Crystal	Space group	Case	Functional	Remark	Result
RbPt2Zn3	Cmcm	(100) surface	r2SCAN meta-GGA	-	meta-GGA (r2SCAN) adsorption energy for *H -0.33 eV
gadolinium lutetium scandium oxide Gd4LuSc3O12	P-1, no. 2	-	r2SCAN meta-GGA	-	density 6.70 g/cm3; formation energy with respect to competing phases 50 meV per atom; crystal binding energy relative to isolated atoms 7.08 eV per atom
Co10As3	P63/mmc	-	r2SCAN meta-GGA	-	magnetic moment per atom 1.35 μB per atom
HN3NiO9	Pc, no. 7	scheme: MBD-FI, parts: layers	HSE06+TS (on r2SCAN+U+rVV10's structures)	-	HSE06 exfoliation energy E_exf with TS dispersion correction 7.0 meV/Å^2
PbSnO3 (lead metastannate)	R-3, no. 148	(0001) slab	the study of adsorption in HSE06 (starting from r2SCAN's structures)	at this coverage	ΔE_H* (HSE06) 1.28 eV
GdGaO3	Pnma	-	HSE06 hybrid DFT	-	high-frequency relative permittivity 4.17; lowest zone-center optical phonon frequency 89 cm^-1; highest optical phonon frequency for q → 0 including the nonanalytic term 685 cm^-1
intermetallic Mg3Cu2 (110) surface	P4_132, no. 213	-	DFT-LDA	-	workfunction 3.65 eV
lanthanum rhenium oxide La4Re6O19	I23, no. 197	-	r2SCAN+rVV10	-	incompressibility 137 GPa
ordered Hf0.5Zr0.5O2 (20-1) surface	P2_1, no. 4	-	r2SCAN meta-GGA	-	γ_surf 1.50 J/m²
La3Sb2Se3	P4/nmm, no. 129	-	GGA-PBEsol	-	incompressibility 66 GPa
potassium nickel silicide KNi3Si6	P-3m1, no. 164	-	r2SCAN+rVV10	-	magnetic moment per atom 0.00 μB per atom
SrFeO4 (strontium ferrate(VI))	I4_1/a, no. 88	-	r2SCAN meta-GGA	-	density 4.18 g/cm3; crystal binding energy relative to isolated atoms 4.81 eV per atom
CaBe2Ge2-type As2Ni2Pr	-	-	r2SCAN meta-GGA	4f levels left out	calculated electronic band gap 0.00 eV
intermetallic YPt4Cu6Au2 (001) surface	Immm, no. 71	-	r2SCAN meta-GGA	-	γ_surf 1.44 J/m²
AsMn7O12Sb	Imma, no. 74	-	r2SCAN+U	-	calculated electronic band gap 1.12 eV
AgVTeO6	P-31c	-	r2SCAN meta-GGA	-	ΔH_f -1.41 eV per atom